| Formula | Case | Method | F-In distance at the transition state (a bond that the reaction forms) [Å] | S-O distance at the transition state (a bond that the reaction forms) [Å] | S-F distance at the transition state (a bond that the reaction breaks) [Å] | Lower bound on the transition state's imaginary frequency [cm-1] |
|---|---|---|---|---|---|---|
| bare (111) facet of bixbyite-structured In₂O₃ | ligand transfer O* + SF4 → O-SF3* + F*, which hands F to a top In atom (originally bonded to 5 O), cell area 1.78 nm² | r2SCAN+rVV10 | 3.34 | 1.71 | 1.97 | 191 |